{"compound": "ordered As2Se1.5S1.5", "system": "2D sheet, uniaxial strain εxx = +1%, x ∥ shortest lattice vector", "method": "GLLB-SC", "mh* (harmonic average over directions) [m_e]": 0.559}
{"compound": "rhombohedral ordered In0.8Al0.2P", "space_group": "R3m", "method": "PBEsol", "mh* (harmonic average over directions) [m_e]": 0.161}
{"compound": "monoclinic ordered In0.5Al1.5O3", "space_group": "Cm", "system": "(001) biaxial strain, ε = -0.5%", "method": "PBE+D3(BJ)", "remark": "doubtful", "mh* (harmonic average over directions) [m_e]": 2.761}
{"compound": "orthorhombic AlIn3Sb2P2", "space_group": "Cmm2", "system": "pressure: 3 GPa", "method": "PBEsol", "remark": "doubtful: the gap is so narrow that the bands may be inverted", "mh* (harmonic average over directions) [m_e]": 0.128}
{"compound": "monoclinic InGa2N3 (indium gallium nitride)", "space_group": "Cm", "system": "(001) biaxial strain, ε = +3%", "method": "PBEsol", "mh* (harmonic average over directions) [m_e]": 0.246, "strain energy per atom [meV atom⁻¹]": 22.33, "mean in-plane normal stress in the tension-positive convention [GPa]": 9.092}
{"compound": "InGaO3 II", "system": "(0001) biaxial strain, ε = -2%", "method": "PBE", "mh* (harmonic average over directions) [m_e]": 1.710}
{"compound": "orthorhombic BaSrZr2O6 (barium strontium zirconium oxide)", "space_group": "Pmm2", "system": "uniaxial strain ∥ [001]: +3%, transverse dimensions constant", "method": "PBEsol", "remark": "doubtful", "mh* (harmonic average over directions) [m_e]": 2.333}
{"compound": "monoclinic YScTa2O8 (yttrium scandium tantalum oxide)", "space_group": "P2", "system": "(001) in-plane biaxial strain of +1.6%, no out-of-plane cell relaxation", "method": "PBE", "remark": "doubtful", "mh* (harmonic average over directions) [m_e]": 2.443}
{"compound": "tetragonal PtZnO2 (platinum zinc oxide)", "space_group": "P4/nmm", "method": "SCAN", "mh* (harmonic average over directions) [m_e]": 1.592}
{"compound": "Al8P7Sb", "space_group": "Cm", "method": "WC", "mh* (harmonic average over directions) [m_e]": 0.321}
{"compound": "monoclinic ordered Hf0.25Ti0.75O2", "space_group": "P2", "system": "(001) biaxial strain, ε = +1%", "method": "GFN1-xTB (tight binding)", "mh* (harmonic average over directions) [m_e]": 1.190, "strain energy per atom [meV atom⁻¹]": 1.167, "mean in-plane normal stress in the tension-positive convention [GPa]": 1.892}
{"compound": "orthorhombic lanthanum dititanate", "space_group": "Cmc21", "system": "(001) biaxial strain, ε = +1%", "method": "PBEsol", "remark": "doubtful", "mh* (harmonic average over directions) [m_e]": 3.796}
{"compound": "demicheleite-(Br) (BiSBr)", "space_group": "Pnma", "system": "+2% biaxial strain in the (010) plane", "method": "PBE+D3(BJ)", "remark": "doubtful", "mh* (harmonic average over directions) [m_e]": 1.063}
{"compound": "trigonal Ge2Si", "space_group": "P3m1", "system": "-0.75% [11-20] uniaxial strain", "method": "PBEsol", "remark": "doubtful: the gap is so narrow that the bands may be inverted", "mh* (harmonic average over directions) [m_e]": 0.088}
{"compound": "MgSnSe2", "space_group": "P4/nmm", "method": "r²SCAN", "mh* (harmonic average over directions) [m_e]": 0.860}
{"compound": "YScInN3", "space_group": "C2/m", "method": "PBEsol", "mh* (harmonic average over directions) [m_e]": 0.489}
{"compound": "monoclinic ordered In0.25Ga0.75N", "space_group": "Cm", "system": "(100) biaxial strain, ε = +0.5%", "method": "PBE", "mh* (harmonic average over directions) [m_e]": 0.289, "strain energy per atom [meV atom⁻¹]": 0.644, "mean in-plane normal stress in the tension-positive convention [GPa]": 1.652}
{"compound": "trigonal Al3As2Sb", "space_group": "P3m1", "system": "(10-10) biaxial strain, ε = +0.5%", "method": "r²SCAN", "mh* (harmonic average over directions) [m_e]": 0.259, "strain energy per atom [meV atom⁻¹]": 0.545, "mean in-plane normal stress in the tension-positive convention [GPa]": 0.693}
{"compound": "monoclinic Ba2LaTaO6 (barium lanthanum tantalum oxide)", "space_group": "C2/m", "system": "(001) in-plane biaxial strain of +2%, no out-of-plane cell relaxation", "method": "RPBE", "mh* (harmonic average over directions) [m_e]": 2.250}
{"compound": "tetragonal CSi7", "space_group": "I-42m", "method": "GFN1-xTB (tight binding)", "remark": "doubtful", "mh* (harmonic average over directions) [m_e]": 0.501}
{"compound": "α-silver antimony sulfide", "space_group": "C2/c", "method": "r²SCAN", "mh* (harmonic average over directions) [m_e]": 1.237}
{"compound": "orthorhombic lanthanum metaphosphate (LaP3O9)", "space_group": "C2221", "method": "r²SCAN", "remark": "doubtful", "mh* (harmonic average over directions) [m_e]": 3.204}
{"compound": "monoclinic ordered Hg0.5Zn0.5S", "space_group": "Cm", "system": "(001) biaxial strain, ε = +0.8%", "method": "r²SCAN", "mh* (harmonic average over directions) [m_e]": 0.272, "strain energy per atom [meV atom⁻¹]": 0.696, "mean in-plane normal stress in the tension-positive convention [GPa]": 0.651}
{"compound": "monoclinic InAl5N6 (indium aluminum nitride)", "space_group": "Cm", "system": "(100) biaxial strain, ε = +1.2%", "method": "PBEsol", "remark": "doubtful", "mh* (harmonic average over directions) [m_e]": 0.986}
{"compound": "GeZr2O6", "space_group": "C222", "method": "PBE+U", "remark": "doubtful", "mh* (harmonic average over directions) [m_e]": 3.140}
{"compound": "ferroelectric orthorhombic zirconium dioxide", "method": "PBE", "mh* (harmonic average over directions) [m_e]": 1.892}
{"compound": "Hf2ZrTiO8", "space_group": "Pmm2", "system": "at 1.5 GPa", "method": "PBEsol", "mh* (harmonic average over directions) [m_e]": 1.601}
{"compound": "tetragonal lanthanum niobate", "system": "(001) biaxial strain, ε = +1%", "method": "PBEsol", "remark": "doubtful", "mh* (harmonic average over directions) [m_e]": 2.304}
{"compound": "InGaAl3P5", "space_group": "Imm2", "system": "+2.4% biaxial strain in the (010) plane, other dimensions held", "method": "PBEsol", "mh* (harmonic average over directions) [m_e]": 0.289, "strain energy per atom [meV atom⁻¹]": 14.15, "mean in-plane normal stress in the tension-positive convention [GPa]": 4.283}
{"compound": "orthorhombic indium(III) arsenate (InAsO4)", "space_group": "Cmmm", "method": "mBJ", "mh* (harmonic average over directions) [m_e]": 1.876}
{"compound": "tetragonal SrAl2HfO6 (strontium aluminum hafnium oxide)", "space_group": "I-42m", "method": "PBEsol", "mh* (harmonic average over directions) [m_e]": 0.969}
{"compound": "monoclinic In2GeSiO7", "space_group": "Cm", "method": "SCAN", "remark": "doubtful", "mh* (harmonic average over directions) [m_e]": 2.400}